rev-vdW-DF2 run on the reaction Ti(N(CH3)2)CpN* → TiCpN* + N(CH3)2* on N/Ti-terminated TiN(100) (remark: this method missed its lab check) finished: activation energy (Ea) relative to the adsorbed reactant state = 1.75 eV
r2SCAN run on InGaZnO4 (amorphous, quench rate = 3 K/ps), In atom (bonded to 6 O; 3.12 Å from the defect) at interstitial H (charge +1; as a hydroxyl; nearest metals Ga at 2.5 Å, Ga at 2.5 Å, In at 2.7 Å, In at 2.7 Å and In at 3.0 Å) (remark: not checked against measurements; a learned potential made the glass; without the cell's charged background, about 0.2 eV higher per unit of positive charge; with the core hole its sign may differ) finished: initial-state ΔBE(In 1s) vs. the In mean in the defect-free film = -0.27 eV, In 1s BE shift (initial state only, same atom, defective minus pristine) = -0.01 eV